Computed values

B3 ZnO, ruthenium atom occupying a zinc lattice site, 1 in every 16 substituted; PBEsol (remark: doubtful: the moment doesn't fit the electron count, so bands are partly filled on this k-mesh); total spin magnetic moment of the cell 4.406 μ_B; highest spin magnetic moment among all atomic sites 2.675 μ_B
CdKN3O6 in R3, neutral missing nitrogen atom, 33-atom host supercell; PBEsol; total spin magnetic moment of the cell 1 μ_B; highest spin magnetic moment among all atomic sites 0.356 μ_B
Sn4Ir3 (10-11) in R-3m, 7.1-Å-thick slab; PBEsol; electron work function 4.39 eV
SnSi4C2Ge3 in Cm, neutral native carbon interstitial, relative to the pure elements, supercell of 30 atoms; optPBE-vdW (remark: doubtful: it includes the strain energy of another functional's geometry); formation energy E_f 1.12 eV